With DD-RSH-CAM, we obtain for scandium-site lead in cubic Sc2O3 (lattice site of multiplicity 8 and Wyckoff letter a, bonded to 6 O, bond lengths averaging 2.12 Å) a distance from the Pb atom to its nearest neighbour, O (charge +1) of 2.14 Å, a displacement of the Pb atom from the lattice site (charge +1) of 0.00 Å, a distance from the Pb atom to its nearest neighbour, O (charge -1) of 2.42 Å and a displacement of the Pb atom from the lattice site (charge -1) of 0.03 Å.